First-principles data

Crystal, Symmetry, Theory, Remark, AgBr–CsBr mixing energy (Fm-3m endmembers as reference) [meV per atom]
CsAgBr2, P4/mmm, r²SCAN+D3(BJ), doubtful: it includes the strain energy of another functional's geometry, 292.1